crystal	space group	case	functional	result
tetragonal Mg5Au3	I4/mcm	-	PET-OMat-S (machine-learned potential)	frequency of the lowest Γ-point optical mode (negative values denote imaginary frequencies) 28.77 cm-1
trigonal BaRhSbO6	P312	-	r2SCAN+rVV10	calculated maximum gap around the Fermi energy 1.516 eV; calculated gap between the highest occupied and lowest unoccupied levels 0.243 eV
VPdAu	I4mm	-	hybrid DFT (HSE06)	density of electronic states g(E) within roughly 0.2 eV on either side of the Fermi level 0.771 states/eV per atom; average vF 4.036 10⁵ m/s
monoclinic In2Sn	C2/m	(100) face, 10.0 Å thick	DFT (PBEsol)	specific surface energy 0.48 J m-2